DFT results

Q: What does r2SCAN+U+rVV10 give for Cs₂VBr₅ [I4mm]?
A: The electron effective mass mn* (density of states) is 9.4 m0, the effective density of states in the conduction band at 300 K is 7.3e+20 cm⁻³, the energy separation to the next conduction band of the same spin is 0.42 eV, the energy of the opposite-spin conduction band minimum above the CBM is 1.22 eV, the effective mass (holes) is 8.2 m0 and the hole density-of-states effective mass is 5.7 m0.

Task: estimate the r²SCAN result for AuAsOS [P2₁].
Answer: 44 component of the elastic stiffness tensor in Voigt notation 4.8 GPa, 55 component of the elastic stiffness tensor in Voigt notation 7.9 GPa, 66 component of the elastic stiffness tensor in Voigt notation 8.5 GPa, 15 component of the elastic stiffness tensor in Voigt notation 2.7 GPa, 25 component of the elastic stiffness tensor in Voigt notation 3.8 GPa and 35 component of the elastic stiffness tensor in Voigt notation 9.9 GPa

Q: What does r2SCAN shifted to the HSE06 gap give for SrAg2F6 [P21/m]?
A: The 589 nm refractive index for polarization 35° off the c-axis is 1.62, the refractive index nb at 589 nm is 1.93 and the refractive index at 589 nm in a direction 43° from the a axis is 2.12.

Task: estimate the r2SCAN + SOC result for Ra3Co2H12 [P-3m1].
Answer: energy separation of the spin-split valence bands 0.00 meV, linear-in-k valence-band spin-splitting parameter 0.00 eV Å, magnitude of the conduction-band spin splitting 0.00 meV and spin-splitting coefficient α for conduction electrons 0.00 eV Å